First-principles data

tetragonal SmPd5Zn2 (#139) by r2SCAN → minimum over directions of the r2SCAN phonon-limited resistivity ρ at 300 K 14.53 μΩ-cm, resistivity ratio of the least conductive to the most conductive direction at the r2SCAN level 1.17, ρph(77 K) from Ziman's formula with r2SCAN 2.99 μΩ-cm, temperature coefficient of the phonon-limited resistivity at 300 K in r2SCAN 0.351 % per K, Drude mean free time of electrons at 300 K from the r2SCAN functional 22.1 fs, r2SCAN plasma frequency 3.70 eV
tetragonal calcium tetraboride (#127) by r2SCAN → minimum over directions of the r2SCAN phonon-limited resistivity ρ at 300 K 22.59 μΩ-cm, resistivity ratio of the least conductive to the most conductive direction at the r2SCAN level 1.22, resistivity due to phonon scattering at 77 K, calculated with Ziman's formula 1.79 μΩ-cm, temperature coefficient of the phonon-limited resistivity at 300 K in r2SCAN 0.523 % per K, Drude mean free time of electrons at 300 K from the r2SCAN functional 25.0 fs, r2SCAN plasma frequency 2.77 eV
tetragonal HfZnGa2 (#139) by r2SCAN → minimum over directions of the r2SCAN phonon-limited resistivity ρ at 300 K 19.38 μΩ-cm, resistivity ratio of the least conductive to the most conductive direction at the r2SCAN level 1.37, ρph(77 K) from Ziman's formula with r2SCAN 3.82 μΩ-cm, temperature coefficient of the phonon-limited resistivity at 300 K in r2SCAN 0.353 % per K, Drude mean free time of electrons at 300 K from the r2SCAN functional 12.4 fs, r2SCAN plasma frequency 4.30 eV
trigonal V2CH (#156) by r2SCAN → minimum over directions of the r2SCAN phonon-limited resistivity ρ at 300 K 11.29 μΩ-cm, resistivity ratio of the least conductive to the most conductive direction at the r2SCAN level 1.09, ρph(77 K) from Ziman's formula with r2SCAN 0.67 μΩ-cm, temperature coefficient of the phonon-limited resistivity at 300 K in r2SCAN 0.468 % per K, Drude mean free time of electrons at 300 K from the r2SCAN functional 18.1 fs, r2SCAN plasma frequency 4.75 eV
trigonal DyGaTe (#164) by r2SCAN → minimum over directions of the r2SCAN phonon-limited resistivity ρ at 300 K 69.34 μΩ-cm, resistivity ratio of the least conductive to the most conductive direction at the r2SCAN level 7.04, resistivity due to phonon scattering at 77 K, calculated with Ziman's formula 20.30 μΩ-cm, temperature coefficient of the phonon-limited resistivity at 300 K in r2SCAN 0.346 % per K, Drude mean free time of electrons at 300 K from the r2SCAN functional 12.1 fs, r2SCAN plasma frequency 2.04 eV
LaPt3B (P4mm) by r2SCAN → minimum over directions of the r2SCAN phonon-limited resistivity ρ at 300 K 8.50 μΩ-cm, resistivity ratio of the least conductive to the most conductive direction at the r2SCAN level 1.02, ρph(77 K) from Ziman's formula with r2SCAN 1.46 μΩ-cm, temperature coefficient of the phonon-limited resistivity at 300 K in r2SCAN 0.381 % per K, electron momentum relaxation time at 300 K (Drude model) 44.1 fs, r2SCAN plasma frequency 3.60 eV
hexagonal YCuSn (#186) by r2SCAN → minimum over directions of the r2SCAN phonon-limited resistivity ρ at 300 K 19.52 μΩ-cm, resistivity ratio of the least conductive to the most conductive direction at the r2SCAN level 3.10, ρph(77 K) from Ziman's formula with r2SCAN 4.23 μΩ-cm, temperature coefficient of the phonon-limited resistivity at 300 K in r2SCAN 0.356 % per K, Drude mean free time of electrons at 300 K from the r2SCAN functional 52.0 fs, r2SCAN plasma frequency 1.93 eV
cubic PbPt6O8 (#200) by r2SCAN → minimum over directions of the r2SCAN phonon-limited resistivity ρ at 300 K 15.72 μΩ-cm, resistivity ratio of the least conductive to the most conductive direction at the r2SCAN level 1.00, ρph(77 K) from Ziman's formula with r2SCAN 2.74 μΩ-cm, temperature coefficient of the phonon-limited resistivity at 300 K in r2SCAN 0.367 % per K, electron momentum relaxation time at 300 K (Drude model) 22.5 fs, r2SCAN plasma frequency 3.72 eV
CoNi4Zn2Si8 (I-4m2) by r2SCAN → minimum over directions of the r2SCAN phonon-limited resistivity ρ at 300 K 10.52 μΩ-cm, resistivity ratio of the least conductive to the most conductive direction at the r2SCAN level 1.50, ρph(77 K) from Ziman's formula with r2SCAN 1.27 μΩ-cm, temperature coefficient of the phonon-limited resistivity at 300 K in r2SCAN 0.400 % per K, Drude mean free time of electrons at 300 K from the r2SCAN functional 12.4 fs, r2SCAN plasma frequency 5.79 eV
YCoGe2 (Cmcm) by r2SCAN → minimum over directions of the r2SCAN phonon-limited resistivity ρ at 300 K 14.23 μΩ-cm, resistivity ratio of the least conductive to the most conductive direction at the r2SCAN level 4.30, ρph(77 K) from Ziman's formula with r2SCAN 3.48 μΩ-cm, temperature coefficient of the phonon-limited resistivity at 300 K in r2SCAN 0.359 % per K, Drude mean free time of electrons at 300 K from the r2SCAN functional 10.8 fs, r2SCAN plasma frequency 4.65 eV
orthorhombic ZrMoGe (#64) by r2SCAN → minimum over directions of the r2SCAN phonon-limited resistivity ρ at 300 K 55.05 μΩ-cm, resistivity ratio of the least conductive to the most conductive direction at the r2SCAN level 1.07, ρph(77 K) from Ziman's formula with r2SCAN 9.22 μΩ-cm, temperature coefficient of the phonon-limited resistivity at 300 K in r2SCAN 0.361 % per K, Drude mean free time of electrons at 300 K from the r2SCAN functional 6.3 fs, r2SCAN plasma frequency 3.67 eV
orthorhombic TaNb4Cd5 (#38) by r2SCAN → minimum over directions of the r2SCAN phonon-limited resistivity ρ at 300 K 29.54 μΩ-cm, resistivity ratio of the least conductive to the most conductive direction at the r2SCAN level 3.89, ρph(77 K) from Ziman's formula with r2SCAN 7.91 μΩ-cm, temperature coefficient of the phonon-limited resistivity at 300 K in r2SCAN 0.351 % per K, Drude mean free time of electrons at 300 K from the r2SCAN functional 5.6 fs, r2SCAN plasma frequency 4.53 eV
orthorhombic ScBeB4 (#65) by r2SCAN → minimum over directions of the r2SCAN phonon-limited resistivity ρ at 300 K 4.65 μΩ-cm, resistivity ratio of the least conductive to the most conductive direction at the r2SCAN level 4.64, ρph(77 K) from Ziman's formula with r2SCAN 0.23 μΩ-cm, phonon-limited TCR at 300 K 0.568 % per K, Drude mean free time of electrons at 300 K from the r2SCAN functional 21.6 fs, r2SCAN plasma frequency 4.98 eV
Mg6Pd3Sn (P4/mmm) by r2SCAN → minimum over directions of the r2SCAN phonon-limited resistivity ρ at 300 K 8.43 μΩ-cm, resistivity ratio of the least conductive to the most conductive direction at the r2SCAN level 1.13, ρph(77 K) from Ziman's formula with r2SCAN 1.68 μΩ-cm, temperature coefficient of the phonon-limited resistivity at 300 K in r2SCAN 0.352 % per K, Drude mean free time of electrons at 300 K from the r2SCAN functional 12.7 fs, r2SCAN plasma frequency 6.62 eV
tetragonal Ni3PtZn4 (#123) by r2SCAN → minimum over directions of the r2SCAN phonon-limited resistivity ρ at 300 K 3.62 μΩ-cm, resistivity ratio of the least conductive to the most conductive direction at the r2SCAN level 1.39, ρph(77 K) from Ziman's formula with r2SCAN 0.75 μΩ-cm, temperature coefficient of the phonon-limited resistivity at 300 K in r2SCAN 0.358 % per K, electron momentum relaxation time at 300 K (Drude model) 29.9 fs, r2SCAN plasma frequency 6.07 eV
LuGa3 (Pm-3m) by r2SCAN → minimum over directions of the r2SCAN phonon-limited resistivity ρ at 300 K 12.55 μΩ-cm, resistivity ratio of the least conductive to the most conductive direction at the r2SCAN level 1.00, ρph(77 K) from Ziman's formula with r2SCAN 2.33 μΩ-cm, temperature coefficient of the phonon-limited resistivity at 300 K in r2SCAN 0.351 % per K, Drude mean free time of electrons at 300 K from the r2SCAN functional 6.9 fs, r2SCAN plasma frequency 7.52 eV